LDA run on Cs2PbSnBr6 [P4/m], at 4 GPa finished: cell length a = 7.539 Å, unit-cell parameter c = 5.691 Å, D_calc = 5.499 g/cm3, mean distance to the closest neighbouring atom = 2.909 Å
PBEsol run on NiMoSi [P-62m], at a pressure of 3 GPa finished: cell length a = 7.042 Å, unit-cell parameter c = 2.650 Å, D_calc = 7.998 g/cm3, mean distance to the closest neighbouring atom = 2.516 Å, average distance from the Ni site to its 11 nearest neighbors = 2.647 Å
r2SCAN run on SnSiO4 [Pc], +1% biaxial strain in the (001) plane finished: cell length a = 5.570 Å, b lattice parameter = 8.093 Å, unit-cell parameter c = 4.238 Å, D_calc = 3.665 g/cm3, mean distance to the closest neighbouring atom = 1.733 Å, min. Sn–1NN distance = 1.921 Å
r2SCAN run on Ca3Ga [Fm-3m], at a pressure of 6 GPa finished: cell length a = 7.417 Å, D_calc = 3.092 g/cm3, mean distance to the closest neighbouring atom = 3.212 Å, min. Ca–1NN distance = 3.212 Å, maximum distance from Ca to its first-shell neighbors = 3.212 Å, volume change = -15.84 %
PBEsol run on S [P3121] (remark: doubtful) finished: cell length a = 4.436 Å
PBE run on MnFe2Ni2 [I4mm], +2% uniaxial strain along [001] finished: cell length a = 2.462 Å, unit-cell parameter c = 17.96 Å, D_calc = 8.668 g/cm3, mean distance to the closest neighbouring atom = 2.435 Å, min. Fe–1NN distance = 2.395 Å, maximum distance from Fe to its first-shell neighbors = 2.541 Å
PBEsol run on Sc2InN3 [Immm], -2.4% isotropic strain within the (001) plane finished: cell length a = 3.143 Å, b lattice parameter = 4.430 Å, unit-cell parameter c = 9.726 Å, D_calc = 6.052 g/cm3, mean distance to the closest neighbouring atom = 2.198 Å, min. N–1NN distance = 2.189 Å
rev-vdW-DF2 run on Sn3Si3C4Ge2 [P3m1], +0.5% uniaxial strain along [1-100] finished: cell length a = 3.364 Å, unit-cell parameter c = 20.72 Å, D_calc = 5.200 g/cm3, mean distance to the closest neighbouring atom = 2.086 Å, min. C–1NN distance = 1.794 Å, maximum distance from C to its first-shell neighbors = 2.100 Å